| compound | space group | case | theory | result |
|---|---|---|---|---|
| Sc₂ZnAl₃(101̄0) surface | P6₃/mmc, No. 194 | thickness t = 13.8 Å | r2SCAN+rVV10 | density of states within about 0.2 eV of the Fermi level 0.724 states/eV per atom |
| YHf₂N₃(112̄0) surface | P3̄m1, No. 164 | thickness t = 9.7 Å | DFT (PBEsol) | work function 3.0 eV |
| VMo₂(010) surface | Cmcm, No. 63 | thickness t = 13.0 Å | hybrid DFT (HSE06) | computed band gap 0.0 eV |
| M-YTaO₄ | C2/c, No. 15 | Ba-on-Y substitution (Ba_Y), substitution level 1/4 | DFT (r2SCAN) | net spin moment of the cell 1 μB; largest spin moment on one atom 0.449 μB |
| pyrite-type SiN₂ | - | Ru-on-Si substitution (Ru_Si), substitution level 1/16 | mBEEF | substitution energy 5.4 eV |
| Pt₂Ni₃CuAl₆ | Cm, No. 8 | Co-on-Pt substitution (Co_Pt) (next to 8 Al, 1 Cu, 4 Ni and 1 Pt), substitution level 1/6 | HISS | density of states within about 0.4 eV of the Fermi level 0.231 states/eV per atom |
| Sr₂H₃NO₆ | P6̄2m, No. 189 | Ba-on-Sr substitution (Ba_Sr), substitution level 1/4 | r2SCAN+D4 | computed widest gap near the Fermi level 3.239 eV; computed gap between filled and empty levels 3.239 eV |
| ordered Hf₀.₂₅Zr₀.₅Ti₀.₂₅O₂ | P4̄2m, No. 111 | neutral Zr self-interstitial (Zrᵢ), calculated in a cell of 24 atoms | sX-LDA | computed widest gap near the Fermi level 3.221 eV; computed gap between filled and empty levels 0.855 eV |
| ScTiO | P4/nmm, No. 129 | - | mBEEF | density of states within about 0.4 eV of the Fermi level 0.785 states/eV per atom |
| Pd5In2Ge | Pbam | (100) surface, 11.2 Å film | hybrid DFT (HSE06) | computed band gap 0.0 eV |
| HfTiMoNi | F4̄3m, No. 216 | neutral antisite Ni on the Ti sublattice (Ni_Ti), calculated in a cell of 32 atoms | DFT (r2SCAN) | mean outward shift of the defect site's first shell of neighbours -0.006 Å; largest shift of a host atom 0.033 Å |
| double perovskite La₂ZnIrO₆(010) surface | - | thickness t = 11.5 Å | DFT (PBEsol) | surface energy 1.3 J/m² |